DFT results

According to HSEsol, monoclinic Pb₇CuSn₂₄Te₃₂ [Cm] has a net spin moment of 0.00 μB per atom.
At the r²SCAN level, triclinic Sr₂₄MnIr₇O₄₈ [P1̄] (remark: the magnetic order is undecided) shows a net spin moment of 0.07 μB per atom.
According to r²SCAN, rhombohedral YBiO₃ [R3c] has a net spin moment of 0.00 μB per atom.
At the optB86b-vdW level, SrCu [P63/mmc] shows a net spin moment of 0.00 μB per atom.
At the r²SCAN level, η-carbide-type Mo₃Co₃N shows a net spin moment of 0.86 μB per atom.
At the r²SCAN level, monoclinic CaRh₃ [C2/m] shows a net spin moment of 0.00 μB per atom.
At the r²SCAN level, monoclinic K₂ZnI₄ (dipotassium tetraiodozincate) [P2₁/m] shows a net spin moment of 0.00 μB per atom.
According to r²SCAN, cubic UNi₄Cu [F4̄3m] has a net spin moment of 0.14 μB per atom.
According to r2SCAN+U, tetragonal Bi₂MgO₆ (magnesium bismuthate) [P4₂/mnm] has a net spin moment of 0.00 μB per atom.
At the HSE level, Na2SnTeO6 [P21/c] shows a net spin moment of 0.00 μB per atom.
At the r²SCAN level, Fe4Ge [I4/m] shows a net spin moment of 2.06 μB per atom.
At the r²SCAN level, orthorhombic Rb₂AgVTe₄ [Fddd] shows a net spin moment of 0.00 μB per atom.
At the r2SCAN+rVV10 level, SrErAuSe3 [Cmcm] (remark: 4f moments left out) shows a net spin moment of 0.00 μB per atom.
At the r²SCAN level, orthorhombic Ca₇Pt₂₄SnO₄₈ [Cmmm] shows a net spin moment of 0.00 μB per atom.
According to r²SCAN, ThP [Fm-3m] has a net spin moment of 0.00 μB per atom.
According to r²SCAN, rhombohedral Hf₆ON [R3̄] has a net spin moment of 0.00 μB per atom.
At the r2SCAN+rVV10 level, Pb31CoSe32 [P4/mmm] shows a net spin moment of 0.00 μB per atom.
According to r²SCAN, HfNb3 [Immm] has a net spin moment of 0.00 μB per atom.
At the r2SCAN+rVV10 level, scheelite-type yttrium vanadate shows a net spin moment of 0.00 μB per atom.
According to r2SCAN+rVV10, orthorhombic Sc₄As₃Te [Cmmm] has a net spin moment of 0.00 μB per atom.
At the r2SCANh level, hexagonal La₃AgGeS₇ [P6₃] shows a net spin moment of 0.00 μB per atom.
According to HSE, orthorhombic ZnAlON [Pca2₁] has a net spin moment of 0.00 μB per atom.
At the r²SCAN level, monoclinic Ti₆C₂N [C2/m] (remark: the magnetic order is undecided) shows a net spin moment of 0.03 μB per atom.
At the r²SCAN level, tetragonal TiTa₂Nb₂ [I4/mmm] shows a net spin moment of 0.00 μB per atom.